Simulation summary

crystal, system, functional, remark, shortest Cl–Ta interatomic distance involving the solute [Å], shortest Cl–Ni interatomic distance involving the solute [Å], shortest Cl–Si interatomic distance involving the solute [Å], shortest Cl–N interatomic distance involving the solute [Å], Bader charge of the Cl solute [e], Voronoi volume VV of solute Cl [Å³]
Cl substituting for Ni at the coincidence interface of Pnma NiSi(010) with Ta-terminated WC-type TaN(0001), "most stable site, one solute atom per 1.42 nm², matched at 5:19 surface cells, rotated by 7.4°, TaN strained by 3.5% and -3%", DFT (r2SCAN), "an idealized interface, with no sites tried inside the TaN", 2.36, 2.50, 2.78, 3.08, -0.79, 15.1